Calculated properties

compound  space group  case  functional  remark  E_form [eV]
Ti₄Nb₄Rh  I4/mmm, No. 139  point defect Nb_Ti⁰, 27-atom supercell, referenced to the pure elements  BLYP  doubtful: it includes the strain energy of another functional's geometry  0.11
In3GaAl4N8  P-4  neutral Ga-on-In antisite (site 2 of 2), 32-atom cell, from the pure elements  rev-vdW-DF2  doubtful: it includes the strain energy of another functional's geometry  -1.09
In₇GaSe₆S₂  P1, No. 1  point defect V_Se⁰ (site 3 of 6), 32-atom supercell, referenced to the pure elements  HSE06+D3(BJ)  doubtful: it includes the strain energy of another functional's geometry  2.79
CdZn5SeTe5  P3m1  neutral Cu interstitial, 36-atom cell, from the pure elements  DFT (PBEsol)  -  2.15
Ga₂TeSe  -  point defect V_Se⁰ in a sheet, 32-atom supercell, referenced to the pure elements  r2SCAN+D3(BJ)  doubtful: it includes the strain energy of another functional's geometry  3.09
Pb₄SnS₅  C2/m, No. 12  point defect V_Pb⁰ (site 1 of 2), 30-atom supercell, referenced to the pure elements  SevenNet-0 (machine-learned potential)  doubtful: it includes the strain energy of another functional's geometry  1.25
Hf₄Sb₂AsP  P3̄m1, No. 164  point defect As_Sb⁰, 32-atom supercell, referenced to the pure elements  r2SCAN meta-GGA  -  -0.77
MgSnZn₂O₄  Cm, No. 8  point defect Zn_Sn⁰, 32-atom supercell, referenced to the pure elements  PET-OMat-S+D3(BJ) (machine-learned potential)  -  -1.03
Pu₂Ir₃Rh₃B₄  P6/mmm, No. 191  point defect Ir_Rh⁰, 24-atom supercell, referenced to the pure elements  r2SCAN meta-GGA  doubtful: it includes the strain energy of another functional's geometry  0.01
calcite-type nickel carbonate  -  point defect Cᵢ⁰, 40-atom supercell, referenced to the pure elements  DFT (PBEsol)  not the ground state; doubtful: the cell isn't fully relaxed  4.31
VSn₃S₈  R3̄m, No. 166  point defect Cuᵢ⁰, 24-atom supercell, referenced to the pure elements  AM05  doubtful: it includes the strain energy of another functional's geometry  -1.10
Ag₁₂Zn₃Sn  P4/mmm, No. 123  point defect Zn_Ag⁰ (site 5 of 5), 32-atom supercell, referenced to the pure elements  SG4  doubtful: it includes the strain energy of another functional's geometry  0.05